Computed values

With PBEsol on HSE06 geometries, we obtain for Mg on Ge's site in alpha-quartz GeO2 (P3121) (charge +2, spin 2, about C1 symmetry) (remark: a lower, rearranged state exists; the ground state is unsure; another electronic state than HSE06's) a net spin on all the Ge atoms of -0.04 electrons, a net spin on all the Mg atoms of -0.01 electrons and a net spin on all the O atoms of 4.05 electrons.
With rev-vdW-DF2 on r2SCAN+rVV10 geometries, we obtain for the reaction Si-O + H2S → Si-SH + H-O of one molecule with one Si-O bond in non-crystalline SiOCN with 11 atom % H (represented by Si$_{40}$O$_{40}$N$_{18}$C$_{10}$H$_{14}$) (at one 1.68 Å bond picked for a low product, with the attacked Si bonded to 2 O, 1 N and 1 C, and the leaving O to 2 Si at an angle of 153° to the bond) (remark: the same calculation in r2SCAN+rVV10 missed its lab check on reaction energies; the glass is a bond-switching model) a reaction energy (from the free gas and the empty glass, negative if favourable) of 0.02 eV.
Calculations on the reaction Ga(C2H5)3(g) → Ga(C2H5)2* + C2H5* (dissociative adsorption; Ga(C2H5)2 goes to the As atom and C2H5 to the Ga atom) at two bonded surface atoms (bare Ga and bare As) on bare GaAs(111)A(2×2) slab (surface cell area 1.66 nm²) with ωB97M-V//r2SCAN+rVV10 (remark: not checked against measurements) yield an adsorption energy before reaction (negative if bound) of -1.00 eV and a reaction energy (from the separated reactants to the product) of -1.55 eV.
With PBEsol on HSE06 geometries, we obtain for a substitutional N impurity adjacent to an O interstitial in Ge (at the measured lattice, charge 0, spin 1/2, about C1 symmetry, nucleus: O with 2 Ge at 1.77 to 1.80 Å, part of the defect, 3.48 Å from the atom with the most spin) a quadrupole coupling eQVzz/h of ¹⁷O of -6.35 MHz and a net spin on the atom (in its Voronoi cell) of 0.008 electrons.
Calculations on the reaction Ru(Me-amd)(CO)* → Ru(Me-amd)* + CO* on Al/Ru-terminated RuAl(110) (Me-amd: N,N'-dimethylacetamidinate) with rev-vdW-DF2 yield a Ru-C distance in the transition state (breaking bond) of 2.77 Å, a magnitude of the transition state's imaginary frequency (rigid slab) of 84 cm-1, a net Bader charge on the adsorbate in the transition state of -0.94 e and a zero-point correction to the forward barrier of -0.05 eV.
With HSE06, we obtain for an In dangling bond (backed by two P and one O) with Si in place of the In near the interface of Al2O3 on In-terminated InP(001) (InP side, 0.4 Å from interface 1, i.e. the upper (001) face of InP with cation termination meeting Al$_2$O$_3$) (remark: one site in one model; one charge is only metastable; the defect moves or rebonds away from this site; a nearby site is lower; a lower state of another sort isn't counted; this method missed its lab check) a transition level above valence band of InP (0/-2) of 2.39 eV and a transition level above valence band of InP (-1/-2) of 1.87 eV.
Calculations on HCOO on Mo(321) with 2.7 preadsorbed CH$_2$CHCH$_2$ per nm² (1.11 nm² surface supercell) with optB88-vdW//rev-vdW-DF2 (remark: the same calculation in rev-vdW-DF2 missed its lab check on clean surfaces) yield a formation energy (against H2O(g), CH4(g) and H2(g)) of -0.37 eV and a change in adsorption energy from the clean surface (positive if weaker) of 0.22 eV.
With r2SCAN+rVV10, we obtain for a short-circuited ZrN(111)/ZrO$_2$(001)/ZrN(111) capacitor with a polar Pca2_1 film and N-terminated electrodes (8 cation planes thick, rock-salt ZrN strained to fit the film, single domain, polarization counted from cubic fluorite, at the interface that the polarization points away from) (remark: not checked against measurements; the electrode is strained by up to 6.2%; an electrode reconstructed; an interface reacted; the film reconstructed here) a distance from the film's outermost cations to the electrode's first plane of 3.49 Å, a buckling of the electrode's first plane of 3.01 Å, a Bader charge of the nearer half of the electrode of 2.23 e/nm², a mean Bader charge of the film's outermost O of -1.33 e and a greatest height of the film's O beyond its outermost cations of 3.71 Å.
Calculations on an O atom (bonded to 1 In and 2 Ga at 1.85 to 2.14 Å) in amorphous mixed oxide of indium, gallium and zinc in the atomic proportions 1:4:1 (non-defective cell, melt-quench realization 7) with r2SCAN with semicore states (remark: such values missed their lab check; a learned potential made the glass) yield a quadrupole coupling C_Q of ¹⁷O of 5.30 MHz.
With rev-vdW-DF2//r2SCAN+rVV10, we obtain for the removal of one surface atom as Nb(g) on I adsorbed on clean Nb(110), coverage 6.5 nm⁻² (surface unit cell of 0.92 nm²) (remark: not checked against measurements; an upper bound) a removal energy (at the easiest site found, with any ligands taken from the surface) of 8.45 eV.
Calculations on Sc incorporated on the Ti sublattice in tetragonal BaTiO$_3$ (P4mm, #99) (each chemical potential set to the energy per atom of the pure element) with rev-vdW-DF2 with HSE06 band edges (remark: the perfect host is probably unstable at 0 K; not checked against measurements) yield a formation energy with Fermi level in mid gap of 0.28 eV and a most stable charge with Fermi level in mid gap of -1 e.
Calculations on an H atom (neighbours Ga at 1.51 Å (which has 3 O); nearest O at 2.34 and 2.48 Å) at an O vacancy holding one H (charge -1; as H on metal; the missing O was bonded to 2 In and 2 Ga; nearest metals In at 1.6 Å, In at 2.1 Å, Ga at 2.2 Å, Ga at 2.3 Å and Zn at 3.4 Å) in amorphous In-Ga-Zn oxide (In:Ga:Zn = 2:3:1) with r2SCAN (remark: such values missed their lab check, which had only other elements; a learned potential made the glass; metals trap two of the electrons, and in HSE06 such forms are almost never as stable as charge +1) yield a quadrupole coupling C_Q of ²H of 0.088 MHz and a field-gradient asymmetry η of 0.03.
Calculations on Ag interstitial at the Zn-core 30° Shockley partial dislocation in cubic ZnS (F$\bar{4}$3m, #216) (Burgers vector 1/6⟨112⟩, line along ⟨110⟩, glide plane (111), core structure: glide set, unreconstructed, one defect per 15.2 Å of line) with r2SCAN (remark: this method missed its lab check in Si; includes the potential of a charged line, which depends on the cell) yield a binding energy to the dislocation (positive if they attract, charge +1) of 0.22 eV and a binding energy to the dislocation (positive if they attract, charge -1) of 2.96 eV.
With r2SCAN+rVV10, we obtain for a Zr atom (bonded to 3 N, H and 2 C, and to W of the surface) of intact adsorbed ZrCp(NMe2)3 on bare W(110) slab (coverage = 0.88/nm2) (remark: partly dissociated, with a bond stretched by over 18%) a shortest bond length Zr-N of 2.13 Å, a longest bond length Zr-N of 2.22 Å, a bond length Zr-H of 2.21 Å, a shortest bond length Zr-C of 2.27 Å, a longest bond length Zr-C of 2.55 Å and a bond length Zr-W (to the surface) of 2.96 Å.
With PBEsol on HSE06 geometries, we obtain for Si incorporated on the Ga sublattice adjacent to a P monovacancy in GaP (charge -1, spin 1/2, about C1 symmetry, nucleus: P with 4 Ga at 2.35 to 2.40 Å, 2.4 Å from the atom with the most spin, mean of 2 alike) (remark: a lower, rearranged state exists) a net spin on the atom (in its Voronoi cell) of 0.041 electrons.
Calculations on the saddle point of the gas-phase NbBr₅ + (CH₃)₂NNH₂ → Nb(CH₃N(CH₃)NH)Br₄ + HBr protolysis step (singlet pathway) with ωB97X-D3(BJ) yield a Nb-Br distance (breaking bond) of 2.91 Å, a Nb-Br Mayer bond order (breaking bond) of 0.54, a H-N distance (breaking bond) of 1.40 Å, a H-N Mayer bond order (breaking bond) of 0.23, a Nb-N distance (forming bond) of 2.10 Å and a Nb-N Mayer bond order (forming bond) of 1.22.